α-Al₂O₃, Ca(Al)-Vac(O) pair, most stable geometry for each charge state by DD-r2SCAN (remark: not checked against measurements) -> lowest principal value of the elastic dipole tensor for q = -1, EF = E_VBM (positive = expansive) 5.8 eV, middle of the three eigenvalues of the elastic dipole P, charge state q = -1, Fermi level pinned at the VBM, P > 0 for expansion 21.7 eV, maximum principal elastic dipole, charge -1, EF − E_VBM = 0 (positive for expansion) 22.7 eV
a-Ga-Zn-O (cation ratio Ga:Zn = 1:2), Zn atom (bonded to 5 O; to 4 O without the defect; 3.00 Å from the defect) at an O vacancy (charge +2; the missing O was bonded to 4 Zn; nearest metals Zn at 1.9 Å, Zn at 2.1 Å, Zn at 2.4 Å, Zn at 3.0 Å and Zn at 3.3 Å) by r2SCAN meta-GGA (remark: not checked against measurements; a learned potential made the glass; without the cell's charged background, about 0.2 eV higher per unit of positive charge; with the core hole its sign may differ) -> initial-state Zn 1s core-level binding energy shift relative to the Zn average in the defect-free film 0.33 eV, initial-state ΔBE(Zn 1s) vs. the same atom without the defect -0.21 eV